Calculated properties

MgAgGaSe3 (space group Cm) | r²SCAN | mean electron mass: 0.14 electron masses
Ag2CdSiTe4 (space group I-42m, tetragonal) | PBEsol+D3(BJ) | mean electron mass: 0.05 electron masses
RbBa2TaO5 (space group Immm, orthorhombic) | PBEsol (remark: doubtful) | mean electron mass: 1.61 electron masses
Ba2Ca2P2O (space group I4/mmm, tetragonal) | AM05 | mean electron mass: 0.18 electron masses